First-principles data

We ran optB88-vdW//rev-vdW-DF2 on the splitting of adsorbed O2 into 2 adsorbed oxygen atoms on the iridium (211) surface carrying 1.8 CH2CHCH2 species per square nanometer (slab area 1.09 × 10⁻¹⁴ cm² per cell) (remark: the same calculation in rev-vdW-DF2 missed its lab check on clean surfaces' barriers; no saddle was found on the path; the clean surface's value is doubtful) and found that its coverage-induced shift of the proposed path's energy maximum (vs. clean surface, gas-phase reference) is -0.05 eV.